First-principles data

crystal	symmetry	functional	remark	enthalpy of formation [eV atom⁻¹]
HfTi2C3	Immm	SCAN	doubtful: it includes the strain energy of another functional's geometry	-1.01